Simulation summary

Task: estimate the RPBE//rev-vdW-DF2 result for CH2N* dissociation to HCN* + H* at the (111) surface of molybdenum.
Answer: energy barrier for the surface reaction from the adsorbed initial state 0.61 eV